DFT results

HfAl (Cmcm), off-center N on Al's site by DFT-r2SCAN (remark: not checked against measurements) -> ΔE<sub>f</sub> relative to the most stable N site (Hf-rich limit set by E<sub>f</sub> = 0 for a native defect) 1.28 eV, ΔE<sub>f</sub> relative to the most stable N site (Al-rich limit set by E<sub>f</sub> = 0 for a native defect) 2.61 eV, E<sub>f</sub> − E<sub>f</sub>,min for N sites at mid-range chemical potentials 1.94 eV
hydrogenated a-SiCN containing 39 atom % H (Si<sub>36</sub>N<sub>22</sub>C<sub>28</sub>H<sub>54</sub> supercell), reaction Si-CH3 + H2 → Si-H + CH4 of one molecule with one Si-CH3 bond, at one 1.87 Å bond picked as typical, with the attacked Si bonded to 1 H and 3 C, and the leaving C to 3 H and 1 Si at angles of 105°, 113° and 114° to the bond, before the molecule comes by r²SCAN+rVV10 (remark: the glass is a bond-switching model) -> Bader charge on the attacked Si atom 2.74 e, q<sub>Bader</sub>(leaving C) -0.72 e
initially bare Ru(0001), after adsorbing 7.9 S per nm², 0.76 nm² cell by r²SCAN+rVV10 -> q_Ru from Bader analysis before modification, averaged over surface Ru that will bond to 1 added S -0.06 e, mean QTAIM (Bader) atomic charge of surface Ru in the modified surface, 1 added S attached 0.15 e, mean interatomic distance, prior to modification, along the Ru–Ru back bonds that stay intact, for surface Ru binding 1 added S 2.656 Å, final mean length of surviving Ru–Ru back bonds at surface Ru coordinated by 1 added S 2.659 Å
reactant complex of the gas-phase abstraction Ir(acac)(cod) + OH → Ir(CH3C(O)CHC(CH2)O)(cod) + H2O, doublet; acac: acetylacetonate, cod: 1,5-cyclooctadiene by PBE0-D3(BJ)//ωB97X-D3(BJ) (remark: not checked against measurements) -> H − H(separated reactants) at 298 K -149.0 kJ mol⁻¹